formula	space group	method	result
SrMn4F12	Im-3m, #229	r²SCAN+U	shortest Mn–F distance 2.01 Å; shortest Sr–F distance 2.68 Å
Ti4Nb2In3C3	C2/c, #15	r2SCAN	shortest Ti–C distance 2.12 Å; shortest Nb–C distance 2.14 Å; shortest Ti–In distance 3.02 Å
Cm2RuH6	Fm-3m, #225	r2SCAN	shortest Ru–H distance 1.74 Å; Cm–H nearest-neighbor distance 2.57 Å
K3FeO4	Pnma, #62	r²SCAN+U	shortest Fe–O distance 1.70 Å; shortest K–O distance 2.60 Å
La3Ni7Pd2	R-3m, #166	r2SCAN	shortest Ni–Ni distance 2.53 Å; shortest Ni–Pd distance 2.61 Å; shortest La–Ni distance 2.88 Å; shortest La–Pd distance 2.94 Å
NaVSe2F2	P21	r2SCAN	shortest V–F distance 1.81 Å; shortest Na–F distance 2.26 Å; shortest V–Se distance 2.47 Å
LaY3Cu2	P4/mmm, #123	r2SCAN	shortest Y–Cu distance 2.96 Å; shortest La–La distance 3.49 Å
Zr2WPt	P4/mmm, #123	r2SCAN	shortest Zr–W distance 2.87 Å; shortest Zr–Pt distance 2.91 Å
Y2PdSn	P21/m	r2SCAN	shortest Pd–Sn distance 2.90 Å; shortest Y–Pd distance 2.96 Å
W2Co9Ni	P4/mmm, #123	r2SCAN	shortest Co–Co distance 2.44 Å; shortest Co–Ni distance 2.44 Å; shortest W–Co distance 2.52 Å
Cs2PaNp3O12	P-1	r2SCAN	shortest Np–O distance 1.96 Å; shortest Pa–O distance 2.12 Å; shortest Cs–O distance 3.39 Å
Fr3Cu3Ta2S8	C2, #5	r²SCAN+rVV10	shortest Ta–S distance 2.26 Å; shortest Cu–S distance 2.32 Å; shortest Fr–S distance 3.48 Å
Rb5P4	C2/m, #12	r²SCAN+rVV10	shortest P–P distance 2.18 Å; shortest Rb–P distance 3.40 Å
fluorite-type LaH2	-	r2SCAN	shortest La–H distance 2.45 Å
BaSnH2Cl8	P-1	r²SCAN+rVV10	shortest H–Cl distance 1.34 Å; shortest Sn–Cl distance 2.41 Å; shortest Ba–Cl distance 3.05 Å
Au4InSn2Sb	I4/mmm, #139	r2SCAN	shortest Au–In distance 2.79 Å; shortest Au–Sn distance 2.84 Å; shortest Au–Sb distance 2.85 Å